Calculated properties

* amorphous InGaZnO4 (cooled at 270 K/ps), O atom (bonded to 2 In and 1 Zn; 3.32 Å from the defect) at interstitial H (charge +1; as a hydroxyl; nearest metals Zn at 2.3 Å, In at 2.5 Å, Zn at 2.8 Å, In at 2.9 Å and Zn at 3.1 Å): HSE06 on r2SCAN geometries (remark: such values missed their lab check; a learned potential made the glass) ¹⁷O quadrupolar coupling constant C_Q 5.28 MHz